Formula  Case  Method  Magnetic moment within the SiCl's atomic spheres (at 118.64 fs) [μB]  Magnetic moment within the SiCl's atomic spheres (at 147.24 fs) [μB]  Magnetic moment within the SiCl's atomic spheres (at 182.44 fs) [μB]
H/Si0.5Ge0.5(100)-(2×1) (1 H per dimer atom) + HCl (0.8 nm⁻²)  recoil ejection of SiCl from the surface, E_kick = 8.763 eV away from the surface along its normal, on SiCl as a whole, single run, 1 Si-Si and 2 Si-Ge anchoring bonds, Si 1.93 Å below the topmost atom, 1.22 nm² cell, 0 K  r2SCAN molecular dynamics  0.21  0.28  0.27